Calculated properties

Sr<sub>2</sub>GeO<sub>4</sub> (space group P2<sub>1</sub>/c) / PBEsol+D3(BJ) (remark: doubtful: it includes the strain energy of another functional's geometry) / ΔH<sub>f</sub> -2.70 eV/atom